DFT results

the CH3C(O)CHC(CH2)O/Co(0001) adsorption system was studied in rev-vdW-DF2, where its nearest-neighbour C_ads–Co_surf distance equals 1.98 Å, its nearest-neighbour O_ads–Co_surf distance equals 1.98 Å, its r_max(C–C), adsorbate-internal bonds equals 1.50 Å and its intra-adsorbate C–O bond length equals 1.35 Å.